We ran r2SCAN+rVV10 on the reaction Si-H + HBr → Si-Br + H2 of one molecule with one Si-H bond in amorphous SiC:H dielectric whose H atomic fraction is 42% (represented by Si₄₀C₄₄H₆₀) (at one 1.5 Å bond picked for a low transition state, with the attacked Si bonded to 1 H and 3 C, and the leaving H to 1 Si, before the molecule comes) (remark: the glass is a bond-switching model) and found that its q_Bader(attacked Si) is 2.65 e and its leaving H Bader charge is -0.67 e.

When the reaction Si-Si + H2 → Si-H + H-Si of one molecule with one Si-Si bond in Si₄₀O₇₀ model of amorphous SiOₓ with x = 1.75 (at one 2.33 Å bond picked for a low transition state and as typical, with the attacked Si bonded to 3 O and 1 Si, and the leaving Si to 2 O and 2 Si at angles of 103°, 113° and 114° to the bond, before the molecule comes) is calculated with r2SCAN+rVV10 (remark: the glass is a bond-switching model), the q_Bader(attacked Si) is 2.33 e and the leaving Si Bader charge is 1.88 e.

When the reaction Si-C + CH3OH → Si-OCH3 + H-C of one molecule with one Si-C bond in amorphous silicon oxycarbide with 9% C and no H (modelled as Si42C10O64) (at one 2.05 Å bond picked for a low transition state, with the attacked Si bonded to 2 O and 2 C, and the leaving C to 4 Si at angles of 100°, 101° and 113° to the bond, with the molecule beside it, before it reacts) is calculated with r2SCAN+rVV10 (remark: the glass is a bond-switching model), the q_Bader(attacked Si) is 2.95 e, the leaving C Bader charge is -2.66 e, the Bader charge on the O atom of the molecule is -1.15 e and the Bader effective charge of the H atom that undergoes transfer is 0.60 e.

When the reaction Si-Si + H2 → Si-H + H-Si of one molecule with one Si-Si bond in Si₄₄O₆₆ model of amorphous SiOₓ with x = 1.5 (at one 2.34 Å bond picked as typical, with the attacked Si bonded to 2 O and 2 Si, and the leaving Si to 4 Si at angles of 96°, 97° and 104° to the bond, with the molecule beside it, before it reacts) is calculated with r2SCAN+rVV10 (remark: the glass is a bond-switching model), the q_Bader(attacked Si) is 1.58 e, the leaving Si Bader charge is 0.30 e, the Bader charge on the attacking H atom of the molecule is 0.08 e and the Bader effective charge of the H atom that undergoes transfer is -0.09 e.

When the reaction Si-Si + H2S → Si-SH + H-Si of one molecule with one Si-Si bond in silicon (amorphous, hydrogenated, 10 at.% H, cell formula H₁₂Si₁₀₈) (at one 2.39 Å bond picked for a low transition state, with the attacked Si bonded to 4 Si, and the leaving Si to 4 Si at angles of 94°, 120° and 124° to the bond, before the molecule comes) is calculated with r2SCAN+rVV10 (remark: a learned potential made the glass), the q_Bader(attacked Si) is 0.00 e and the leaving Si Bader charge is -0.04 e.

We ran r2SCAN+rVV10 on the reaction Si-H + HBr → Si-Br + H2 of one molecule with one Si-H bond in silicon-rich hydrogenated amorphous silicon nitride (SiN:H) with 13% H (modelled as Si52N56H16) (at one 1.48 Å bond picked as typical, with the attacked Si bonded to 1 H and 3 N, and the leaving H to 1 Si, before the molecule comes) (remark: the glass is a bond-switching model) and found that its q_Bader(attacked Si) is 2.99 e and its leaving H Bader charge is -0.67 e.

When the reaction Si-O + NH3 → Si-NH2 + H-O of one molecule with one Si-O bond in amorphous HfSiO4 (at one 1.62 Å bond picked as typical, with the attacked Si bonded to 4 O, and the leaving O to 2 Si at an angle of 138° to the bond, at the transition state) is calculated with r2SCAN+rVV10 (remark: a learned potential made the glass; other bonds change too), the q_Bader(attacked Si) is 3.22 e, the leaving O Bader charge is -1.52 e, the Bader charge on the N atom of the molecule is -1.55 e and the Bader effective charge of the H atom that undergoes transfer is 0.62 e.

We ran r2SCAN+rVV10 on the reaction Si-O + HCl → Si-Cl + H-O of one molecule with one Si-O bond in non-crystalline Al₂SiO₅ (at one 1.57 Å bond picked for a low transition state, with the attacked Si bonded to 4 O, and the leaving O to 1 Si and 1 Al at an angle of 134° to the bond, before the molecule comes) (remark: a learned potential made the glass) and found that its q_Bader(attacked Si) is 3.24 e and its leaving O Bader charge is -1.62 e.

We ran r2SCAN+rVV10 on the reaction Si-O + CH3OH → Si-OCH3 + H-O of one molecule with one Si-O bond in borophosphosilicate glass with three B and two P to 14 Si (modelled as Si28B6P4O75) (at one 1.62 Å bond picked as typical, with the attacked Si bonded to 4 O, and the leaving O to 2 Si at an angle of 143° to the bond, before the molecule comes) (remark: the glass is a bond-switching model) and found that its q_Bader(attacked Si) is 3.27 e and its leaving O Bader charge is -1.63 e.

We ran r2SCAN+rVV10 on the reaction Si-O + CH3OH → Si-OCH3 + H-O of one molecule with one Si-O bond in non-crystalline Si₂N₂O (at one 1.63 Å bond picked for a low transition state, with the attacked Si bonded to 3 O and 1 N, and the leaving O to 2 Si at an angle of 122° to the bond, before the molecule comes) (remark: a learned potential made the glass) and found that its q_Bader(attacked Si) is 3.19 e and its leaving O Bader charge is -1.63 e.

When the reaction Si-CH3 + CH3OH → Si-OCH3 + CH4 of one molecule with one Si-CH3 bond in organosilicate glass (SiCOH) with CH3/Si = 1 (Si₂₂C₂₂O₃₃H₆₆ model) (at one 1.84 Å bond picked as typical, with the attacked Si bonded to 3 O and 1 C, and the leaving C to 3 H and 1 Si at angles of 110°, 111° and 113° to the bond, in the product) is calculated with r2SCAN+rVV10 (remark: the glass is a bond-switching model), the q_Bader(attacked Si) is 3.25 e and the Bader charge on the O atom of the molecule is -1.38 e.

We ran r2SCAN+rVV10 on the reaction Si-N + H2 → Si-H + H-N of one molecule with one Si-N bond in non-crystalline Si₄O₅N₂ (at one 1.8 Å bond picked for a low transition state, with the attacked Si bonded to 3 N and 1 O, and the leaving N to 3 Si at angles of 88° and 129° to the bond, before the molecule comes) (remark: a learned potential made the glass) and found that its q_Bader(attacked Si) is 3.09 e and its leaving N Bader charge is -2.31 e.

We ran r2SCAN+rVV10 on the reaction Si-OH + H2S → Si-SH + H2O of one molecule with one Si-OH bond in OH-containing amorphous SiO₂ (OH/Si molar ratio 1/6, cell composition Si₃₆O₇₅H₆) (at one 1.62 Å bond picked as typical, with the attacked Si bonded to 4 O, and the leaving O to 1 H and 1 Si at an angle of 114° to the bond, before the molecule comes) (remark: the glass is a bond-switching model) and found that its q_Bader(attacked Si) is 3.25 e and its leaving O Bader charge is -1.46 e.

When the reaction Si-O + H2 → Si-H + H-O of one molecule with one Si-O bond in amorphous SiO₂ structure of typical density obtained via bond-switching moves (at one 1.61 Å bond picked as typical, with the attacked Si bonded to 4 O, and the leaving O to 2 Si at an angle of 146° to the bond, before the molecule comes) is calculated with r2SCAN+rVV10 (remark: the glass is a bond-switching model), the q_Bader(attacked Si) is 3.27 e and the leaving O Bader charge is -1.63 e.

We ran r2SCAN+rVV10 on the reaction Si-O + NH3 → Si-NH2 + H-O of one molecule with one Si-O bond in non-crystalline La₂Si₂O₇ (at one 1.71 Å bond picked as typical, with the attacked Si bonded to 4 O, and the leaving O to 2 Si and 1 La at angles of 88° and 127° to the bond, before the molecule comes) (remark: a learned potential made the glass) and found that its q_Bader(attacked Si) is 3.19 e and its leaving O Bader charge is -1.65 e.

We ran r2SCAN+rVV10 on the reaction Si-N + H2S → Si-SH + H-N of one molecule with one Si-N bond in amorphous SiOCN containing 11 atomic percent hydrogen (modeled as Si₄₀O₄₀N₁₈C₁₀H₁₄) (at one 1.74 Å bond picked as typical, with the attacked Si bonded to 3 O and 1 N, and the leaving N to 1 H and 2 Si at angles of 107° and 139° to the bond, in the product) (remark: the glass is a bond-switching model; the attacked bond doesn't fully break) and found that its q_Bader(attacked Si) is 3.10 e, its leaving N Bader charge is -1.65 e, its Bader charge on the S atom of the molecule is -0.60 e and its Bader effective charge of the H atom that undergoes transfer is 0.48 e.

When the reaction Si-N + HCl → Si-Cl + H-N of one molecule with one Si-N bond in non-crystalline Hf₂Si₂O₅N₂ (at one 1.72 Å bond picked as typical, with the attacked Si bonded to 2 O and 2 N, and the leaving N to 3 Si at angles of 109° and 128° to the bond, before the molecule comes) is calculated with r2SCAN+rVV10 (remark: a learned potential made the glass), the q_Bader(attacked Si) is 3.15 e and the leaving N Bader charge is -2.31 e.

When the reaction Si-N + HCl → Si-Cl + H-N of one molecule with one Si-N bond in hydrogenated amorphous silicon carbonitride (SiCN:H) with 21% H (modelled as Si46N32C26H28) (at one 1.71 Å bond picked for a low transition state and as typical, with the attacked Si bonded to 1 H and 3 N, and the leaving N to 1 H and 2 Si at angles of 92° and 131° to the bond, at the transition state) is calculated with r2SCAN+rVV10 (remark: the glass is a bond-switching model; the highest of 2 saddles; the attacked bond doesn't fully break), the q_Bader(attacked Si) is 2.96 e, the leaving N Bader charge is -1.90 e, the Bader charge on the Cl atom of the molecule is -0.58 e and the Bader effective charge of the H atom that undergoes transfer is 0.43 e.